Q: What does r2SCAN meta-GGA give for WN2 in P63/mmc?
A: The incompressibility is 387 GPa.

Q: What does rev-vdW-DF2 give for SnGeSSe in Pm, #6 (+2% biaxial strain in the (001) plane, other dimensions held)?
A: The electron effective mass is 0.38 m0.